First-principles data

| crystal | symmetry | theory | result | lab value |
|---|---|---|---|---|
| silver indium disulfide | R-3m, No. 166 | r2SCAN | gap slope with pressure 48.7 meV/GPa; calculated gap slope with log volume -2.75 eV; calculated least direct gap slope with log volume -1.95 eV; hydrostatic bulk modulus 56.5 GPa | AgInS2 (chalcopyrite, I-42d): bulk modulus = 54.1 GPa |
| Cs2PuBr4 | I4/mmm, No. 139 | HSE06 | calculated least direct gap 0.90 eV | - |
| TlTa(AsO4)2 | P-3m1, No. 164 | r2SCAN | electron mass (in the ab plane) 0.58 m_e | - |
| LiTbCu2P2 | P-3m1, No. 164 | r2SCAN | mean Bader charge (Li) 0.86 e; mean Bader charge (Tb) 1.69 e; mean Bader charge (Cu) 0.04 e; mean Bader charge (P) -1.32 e | - |
| Ce5NiPb3 | P63/mcm, No. 193 | r2SCAN | magnetisation 0.26 T; spin polarisation at Fermi level 88 % | - |
| HfZnGe2 | P4/nmm, No. 129 | r2SCAN | calculated band gap 0.00 eV | - |
| Zr2Zn3 | Cmcm, No. 63 | r2SCAN | net moment 0.00 μB/atom | - |
| Zr10FeSb5 | I422 | r2SCAN | sizes of spin moments (with spin-orbit coupling, Fe) 2.79 μB; net spin moment (with spin-orbit coupling) 0.00 μB per formula unit | - |